Simulation summary

Within ωB97M-V/SMD//B3LYP-D4, the aqueous cleavage of the Nb-N bond of NbO(OH)2-NHNbO(OH)2 (a cluster model of the oxidised surface of a nitride of Nb) by HCl (3 further explicit waters, etchant at 1 mol/L, its parts already together, a path on which the metal first binds the new group) (remark: this method missed its lab check; the metal has fewer neighbors than in many solids, so may react far more easily than its film; the metal may hold too few waters; ωB97M-V's barriers on metals are below measured ones; forms with a further bridge, which can be much lower, were left out) is found to have a gas-phase electronic contribution to ΔG‡ at 25 °C of 2.0 kJ mol⁻¹, a continuum solvation component of the Gibbs free energy barrier at 25 °C of 39.9 kJ mol⁻¹, a ZPE correction to the activation free energy at 25 °C of -8.6 kJ mol⁻¹, a thermal enthalpy part of the Gibbs energy barrier at 25 °C of 0.0 kJ mol⁻¹ and an entropic barrier −TΔS‡ at 25 °C of -0.8 kJ mol⁻¹.

Within HSE06 hybrid DFT, C_N–C_N in c-boron nitride (charge -1, spin 1/2, about C2v symmetry, nucleus: B with 4 N at 1.56 to 1.57 Å, 3.97 Å from the atom with the most spin, mean of 2 alike) (remark: in a test radical the isotropic part was over 25% off the all-electron value) is found to have a boron-11 hyperfine tensor eigenvalue closest to zero of 1.71 MHz, a ¹¹B principal hyperfine component A2 (intermediate in magnitude) of 1.72 MHz, a ¹¹B principal hyperfine component Azz (largest in magnitude) of 4.63 MHz and a core contribution to A_iso(¹¹B) of -0.67 MHz.

P on Se's site in zinc-blende ZnSe (space group F-43m) (net spin 1 μB at charge 0 and 0 μB at charge -1) was studied in r2SCAN meta-GGA (remark: depends on the cell's size), where its configuration coordinate displacement ΔQ for the 0/-1 transition equals 1.23 amu^½ Å and its max. atomic displacement, 0/-1 equals 0.05 Å.

the reaction 3/2 Mo2N(s) + MoCl5(g) → 5/2 MoCl2(s) + 3/2 MoN(s) was studied in RPBE//rev-vdW-DF2 (remark: this method missed its lab check, putting depositions too far uphill), where its reaction energy (electronic) equals -1.75 eV, its ΔG at 200 °C with each gas at 1 bar equals -0.42 eV, its ΔG at 300 °C with each gas at 1 bar equals -0.17 eV and its ΔG at 400 °C with each gas at 1 bar equals 0.09 eV.

a 5-atom Re cluster on bare GaN(10-10) (lowest form found, unreacted with the surface) was studied in rev-vdW-DF2 (remark: the same calculation in r2SCAN+rVV10 missed its lab check; a larger cell may hold a lower, longer shape; rests on an intact structure that is metastable against reacting with the surface), where its island binding energy per atom with respect to well-separated adatoms (> 0 if bound) equals 1.78 eV, its energy to remove one atom from the cluster as an isolated adatom equals 2.45 eV and its energy to split into supported clusters of 3 and 2 atoms equals 2.90 eV.

Within LAK on r²SCAN geometries, an O atom (bonded to 2 Ga and 1 Zn; 2.72 Å from the defect) at interstitial H (charge -1; as H on metal; nearest metals Ga at 1.5 Å, Ga at 2.5 Å, Ga at 2.8 Å, Ga at 3.0 Å and Ga at 3.1 Å) in amorphous Ga-Zn oxide (Ga:Zn = 2:1) (remark: such values missed their lab check; a learned potential made the glass; usually not the lowest form at this charge) is found to have a C_Q(¹⁷O) of 6.18 MHz.

Within harmonic transition-state theory on rev-vdW-DF2, N2O* dissociation to NO* + N* on O/Mo(110) with 10.7 O atoms/nm² (1.12 nm² of surface per periodic cell) (remark: this method missed its lab check on clean surfaces' barriers; the layer rearranges into a higher form than its reference, and a lower one may exist; the layer has a lower arrangement that the search missed; the barrier may be far too high, as the path may not begin at the reactant's lowest pose; the barrier may be far too high, as the top wasn't joined to the reactant; no saddle, as the path falls straight to the products) is found to have a log10 kb (s⁻¹ per site, unit coverages) at 300 °C of -13.0.

Within HSE06 ΔSCF on r²SCAN geometries, an In atom (with a share of the trapped electrons; neighbours O at 2.05, 2.19 and 2.27 Å; nearest metal In at 2.91 Å; 1.8 Å from the defect) at an O vacancy with one H 2.5 Å away (charge -1; as H on metal; the missing O was bonded to 2 In, 1 Ga and 1 Zn; the metals nearest to the vacant site are In at 1.8 Å, In at 1.9 Å, Ga at 2.3 Å, Zn at 2.5 Å and Zn at 3.7 Å) in amorphous In-Ga-Zn-O (In:Ga:Zn = 1:3:2) (remark: not checked against measurements; a learned potential made the glass; metals trap two of the electrons, and in HSE06 such forms are almost never as stable as charge +1; without the cell's charged background, about 0.2 eV higher per unit of positive charge) is found to have a core-electron binding energy shift ΔCEBE of In 3d from the In mean in the defect-free film of -0.51 eV.

A (111) slab of SrO (strontium oxide) (space group Fm-3m, #225) (Sr termination, O site 1.42 Å deeper than the outermost atom, 17.9 Å slab with O-terminated back face, cleaved at a 1.49 Å interplanar gap, geometry optimized with 1×1 periodicity) was studied in r2SCAN meta-GGA (remark: may depend on the slab's thickness), where its atomic displacement along the outward surface normal from the bulk-truncated position equals 0.12 Å, its in-plane displacement from the bulk position equals 0.00 Å, its net Bader charge equals -1.55 e, its minimum O-Sr distance equals 2.542 Å and its magnetic moment on the atom equals 0.02 μB.

Within DFT (PBEsol), N-doped m-HfO2 (P21/c), 3.12% of anion sites substituted, with 1.56% compensating O vacancies (coherent with the polar phase's (001) plane at 0% biaxial strain, in its own energetically preferred orientation, Hf32O61N2 simulation cell) (remark: not checked against measurements) is found to have a direction-averaged clamped-strain static permittivity of 18.2, a strain-clamped static relative permittivity normal to the film, longest cell axis out of plane and unique twofold axis in plane of 15.6, a mean electronic dielectric constant of 5.05, a minimum principal value of the static relative permittivity tensor at fixed strain of 15.3, an intermediate principal static dielectric constant at constant strain of 19.5 and a largest principal static dielectric constant at fixed strain of 19.7.

Within r²SCAN with semicore states, a Ga atom (bonded to 4 O at 1.82 to 1.87 Å) in amorphous In-Ga-Zn oxide (In:Ga:Zn = 1:4:1) (defect-free, quenched sample 3) (remark: such values missed their lab check; a learned potential made the glass) is found to have a NQCC C_Q for Ga-71 of 17.5 MHz.

A surface Ti atom (bonded to 8 Si, and to Cl and Mo of the adsorbate; level with the adsorbate-free surface's top heavy atom; one of 2 alike) beside intact adsorbed MoCl5 on bare C54-TiSi2(001) (coverage 0.64 per nm²) was studied in r²SCAN+rVV10 (remark: the thin slab distorts; the surface is metastable, as it has a lower form; at best metastable, as a reacted form is lower), where its shortest Ti-Si bond distance equals 2.58 Å, its Ti-Si bond length (max) equals 2.83 Å, its d(Ti–Cl_ads) equals 2.34 Å and its d(Ti–Mo_ads) equals 3.12 Å.

Within optB88-vdW on rev-vdW-DF2 geometries, an ordered monolayer of the phosphonic acid C6H2F5O3P (R-PO(OH)2 → RPO3H* + ½ H2, R = pentafluorophenyl) on bare Ag(111) (3.47 molecules per nm², 2 per cell) (remark: this kind of calculation missed its lab check; such changes were mostly too negative; noisy by about 0.05 eV) is found to have a work function change upon coating of 1.10 eV.

Within r²SCAN molecular dynamics, the recoil ejection of TiH from the surface of TiN (100) (bare starting surface, added hydrogen coverage 5.6 nm⁻²) (8.847 eV recoil of TiH as a whole along the outward surface normal, with 4 Ti-N and 1 Ti-H bonds to the surface and Ti 2.19 Å below the highest atom, 0.71 nm² cell, 0 K, single trajectory) is found to have a magnetic moment enclosed by the atom-centred spheres of the TiH at a simulation time of 102.74 fs of 2.05 μB and a magnetic moment enclosed by the atom-centred spheres of the TiH at a simulation time of 131.24 fs of 2.07 μB.

Within rev-vdW-DF2, adsorbed CH3C(CH2)OH on the Al/Cu-terminated (001) facet of the η2 phase of CuAl (lattice parameters a > c > b) is found to have a nearest-neighbour C_ads–Al_surf distance of 2.04 Å, a nearest-neighbour O_ads–Al_surf distance of 1.94 Å, a longest C–C bond in the adsorbed species of 1.53 Å and an intra-adsorbate C–O bond length of 1.55 Å.

Within LAK on r²SCAN geometries, an O atom (bonded to 1 In, 1 Ga and 1 Zn at 1.95 to 2.15 Å) in amorphous In-Ga-Zn-O (In:Ga:Zn = 3:2:1) (non-defective cell, melt-quench realization 4) (remark: such values missed their lab check; a learned potential made the glass) is found to have a C_Q(¹⁷O) of 3.27 MHz.

Within ωB97M-V//ωB97X-D3(BJ), gaseous Mo(CO)5 (name: pentacarbonylmolybdenum) is found to have an adiabatic electron affinity (EA_a) of 1.77 eV.

An ordered monolayer of the amine C4H11N (R-NH2 → RNH2*, R = butyl) on bare rutile SnO2(110) was studied in rev-vdW-DF2 (remark: not checked against measurements; sensitive to the slab's thickness; a small difference, which magnifies errors; at one density or more, not every molecule is bonded to the surface), where its differential reaction energy per molecule from 3.11 to 4.66 molecules/nm² (negative = favorable) equals -0.6 eV.

Vacancy-mediated migration of Pd in TiTaN2 (space group I4_1/amd, #141) (ordered compound, not a random alloy, X_N–V_N pair (X = migrating atom)) was studied in PBEsol on r²SCAN geometries (remark: the same calculation in r2SCAN missed its lab check), where its Ea for diffusion at constant cv equals 2.34 eV.

Within rev-vdW-DF2 on r²SCAN+rVV10 geometries, one Kr atom in a-InGaZnO4 (most stable site in a single supercell, center 2.09 Å from the nearest unperturbed host atom, shortest guest–host distance d(Kr–O) = 2.74 Å) (remark: not checked against measurements; a learned potential made the glass; bonds of the glass change) is found to have a dissolution energy (referenced to the free gas, negative if favorable) of 2.47 eV.

Within ωB97M-V//ωB97X-D3(BJ), the gas-phase dissociative electron attachment e⁻ + Co(CO)2(NO)(thf) → Co(CO)2(thf) + NO⁻ (thf: tetrahydrofuran) (remark: not checked against measurements; spin-contaminated) is found to have a thermochemical threshold at 0 K of 1.61 eV.

Within harmonic transition-state theory on r²SCAN+rVV10//rev-vdW-DF2, the reaction Ru(cymene)(chd)* → Ru(cyclo[CH2CHCHCHCHCH])(cymene)* + H* on Ru(10-15) (chd: 1,3-cyclohexadiene, cymene: p-cymene) (remark: the same calculation in rev-vdW-DF2 missed its lab check on barriers; an adsorbate's ring lies on the surface, and has nearly left its metal) is found to have a 200 °C forward rate constant, log10(k/s⁻¹) of 13.0, a 300 °C forward rate constant, log10(k/s⁻¹) of 13.1, a 400 °C forward rate constant, log10(k/s⁻¹) of 13.1 and a log10 kb (s⁻¹ per site, unit coverages) at 300 °C of 6.5.

the gas-phase insertion MoHCp(CO)3 + SiH2 → Mo(SiH3)Cp(CO)3 was studied in transition-state theory with Eckart tunneling on ωB97M-V//ωB97X-D3(BJ) (remark: this method missed its lab check on rates; a lower saddle may exist; one step's saddle wasn't found in DFT; overstated, as the saddle lies below the reactants; may be far slower at low pressure), where its base-10 logarithm of the limiting high-pressure rate constant k∞ in cm³ molecule⁻¹ s⁻¹ at 100 °C equals -9.4, its base-10 logarithm of the limiting high-pressure rate constant k∞ in cm³ molecule⁻¹ s⁻¹ at 200 °C equals -9.4, its base-10 logarithm of the limiting high-pressure rate constant k∞ in cm³ molecule⁻¹ s⁻¹ at 300 °C equals -9.6 and its base-10 logarithm of the limiting high-pressure rate constant k∞ in cm³ molecule⁻¹ s⁻¹ at 400 °C equals -10.1.

Within RPBE//rev-vdW-DF2, the reaction Si2H6* → 2 SiH3* on Ni-terminated δ-Ni2Si(100) (axes b < a < c) precovered with 2.9 CH2CHCH2 per nm² (1.05 nm² of surface per periodic cell) (remark: the layer rearranges into a higher form than its reference, and a lower one may exist; the clean surface was searched harder than the layer; only an estimate, as no saddle converged) is found to have an ETS(covered) − ETS(clean), both relative to the gas phase of 1.52 eV.